## pristine Ru(0001) compared to a-SiO2 with a surface OH density of 4.1 per nm², initial uptake of tricarbonyl(1,3-cyclohexadiene)ruthenium after the inhibitor 3-hexyne (100 Pa; a full layer wherever it stays), precursor at 10 Pa
transition-state theory on r2SCAN+rVV10 (no better than guessing on published processes) results
remark: this method missed its lab check on sticking probabilities; first steps on ideal surfaces, not a film's selectivity; one patch of a glass that a learned potential made; the limits are for a further step that takes 1 s or no time; the slab has a lower form; this approach missed its lab check on selectivity; uptake on Ru(0001) is rough; uptake on SiO2 may be too low
lower limit of the common logarithm of the Ru(0001)-to-SiO2 uptake-rate ratio at 150 °C: -14.9
lower limit of the common logarithm of the Ru(0001)-to-SiO2 uptake-rate ratio at 250 °C: -12.5
lower limit of the common logarithm of the Ru(0001)-to-SiO2 uptake-rate ratio at 350 °C: -11.2
log10(uptake rate on Ru(0001) / uptake rate on SiO2) at 150 °C, upper limit: -7.1
log10(uptake rate on Ru(0001) / uptake rate on SiO2) at 250 °C, upper limit: -3.8
log10(uptake rate on Ru(0001) / uptake rate on SiO2) at 350 °C, upper limit: -4.1